DFT results

1. Be$_{5}$Zr (P6/mmm, no. 191): DFT-r2SCAN abs. cross section per particle volume (small sphere in water, 400–700 nm) 13 μm²/μm³, abs. cross section per particle volume (small sphere in water, 700–1350 nm) 6.0 μm²/μm³
2. SnGa$_{3}$Ni$_{4}$Sr$_{2}$ (P-4m2, no. 115): DFT-r2SCAN abs. cross section per particle volume (small sphere in water, 400–700 nm) 27 μm²/μm³, abs. cross section per particle volume (small sphere in water, 700–1350 nm) 5.0 μm²/μm³
3. Y$_{6}$Ge$_{2}$Te$_{3}$Se (C2/m, no. 12): r2SCAN+rVV10 abs. cross section per particle volume (small sphere in water, 400–700 nm) 15 μm²/μm³, abs. cross section per particle volume (small sphere in water, 700–1350 nm) 9.2 μm²/μm³
4. Lu8Te (P-62m): DFT-r2SCAN abs. cross section per particle volume (small sphere in water, 400–700 nm) 16 μm²/μm³, abs. cross section per particle volume (small sphere in water, 700–1350 nm) 5.5 μm²/μm³
5. CrMo$_{6}$V$_{2}$ (P-3m1, no. 164): DFT-r2SCAN abs. cross section per particle volume (small sphere in water, 400–700 nm) 9.3 μm²/μm³, abs. cross section per particle volume (small sphere in water, 700–1350 nm) 3.4 μm²/μm³
6. Cu5Ga4 (P-1): DFT-r2SCAN abs. cross section per particle volume (small sphere in water, 400–700 nm) 14 μm²/μm³, abs. cross section per particle volume (small sphere in water, 700–1350 nm) 2.1 μm²/μm³
7. Y$_{4}$La$_{2}$Sb$_{3}$N$_{2}$ (I4/mmm, no. 139): r2SCAN+rVV10 abs. cross section per particle volume (small sphere in water, 400–700 nm) 11 μm²/μm³, abs. cross section per particle volume (small sphere in water, 700–1350 nm) 11 μm²/μm³
8. Ag$_{7}$Cu$_{2}$Pd$_{2}$ (C2/m, no. 12): DFT-r2SCAN abs. cross section per particle volume (small sphere in water, 400–700 nm) 26 μm²/μm³, abs. cross section per particle volume (small sphere in water, 700–1350 nm) 4.6 μm²/μm³